SnGeTe2 (space group Fdd2) by SCAN → calculated band gap 0.36 eV
Ba$_2$CaNi$_3$Sn$_3$Ge$_6$ (space group Fmm2) by DFT-PBEsol → calculated band gap 0.00 eV